Crystal & Case & Theory & Remark & Result \\
\hline
layered hexagonal (held flat) AlN with Er on 8.33% of the cation sites & stress-free, one quasi-random Al44Er4N48 cell & DFT (r2SCAN) & not checked against measurements & a-axis length 3.349 Å; c 4.241 Å \\
NaCl-type Al0.67Sc0.33N with Lu substituting 4.17% of the cations & stress-free, one quasi-random Al30Sc16Lu2N48 cell & DFT (r2SCAN) & not checked against measurements & a-axis length 4.254 Å \\